Calculated properties

Q: What does r2SCAN meta-GGA give for AgLaSrTe$_{3}$ (space group Pnma, orthorhombic)?
A: The magnetic moment per atom is 0.0 μB per atom.